DFT results

bare W(110) slab, surface W atom (bonded to H and 10 W, and to S of the adsorbate; level with the adsorbate-free surface's top heavy atom) beside reacted BuSH (split into C4H9S (on W) and H (on W)), coverage 0.88 per nm² / PBEsol ΔSCF on r²SCAN+rVV10 geometries (remark: its lab check passed, but had no case like this; other products may be lower) / tungsten 4f7/2 electron binding energy below the Fermi level after calibration against a single experimental peak: 31.27 eV / tungsten 4f7/2 core-electron binding energy shift (ΔCEBE) from the same level in the substrate: -0.13 eV